1. rhodochrosite (MnCO3) (R-3c), neutral O interstitial, 40-atom cell, from the pure elements: r2SCAN+rVV10 (remark: doubtful: it includes the strain energy of another functional's geometry) defect formation enthalpy ΔH_f 2.4 eV
2. (11-20) L11 CuNi surface (R-3m), 6.2 Å film: PBEsol (remark: doubtful) mean density of states in a window of roughly ±0.2 eV centred on E_F 1.277 states/eV per atom, maximum spin magnetic moment on a single atom 0.002 μB, spin polarisation of the electronic states near the Fermi level -47.98 %